Within DFT-PBEsol, O₄TaTi (I4₁md, tetragonal) is found to have a DOS within ~0.4 eV of EF of 0.515 states/eV per atom, a spin polarisation in the vicinity of the Fermi level of 36.99 % and a highest spin magnetic moment among all atomic sites of 0.442 μ_B.